Calculated properties

Task: estimate the r2SCAN+rVV10 result for the reaction [C4H9S]* + SiH3(NSi2H6) → NSi2H6* + [C4H9S]SiH3 at a full inhibitor layer of butanethiol (bound by BuSH → C4H9S* + ½ H2; 6.1 per nm²), less one molecule per cell, on bare (111) face of copper (in-plane cell area 1.48 nm²) (remark: an unconfirmed saddle; other bonds change too).
Answer: Bader charge of the reacting Cu atom at the transition state 0.28 e, Bader charge of the reacting S atom at the transition state -0.69 e, Bader charge of the reacting Si atom at the transition state 2.03 e and Bader charge of the reacting N atom at the transition state -2.19 e